formula; symmetry; case; functional; DOS within ~0.4 eV of E_F [states/eV per atom]
Nb3VCr2Co2; Cmmm; -; HSE12s; 0.508
trigonal SnGePb₄; #164; at 1 GPa; HSE06 hybrid DFT; 0.197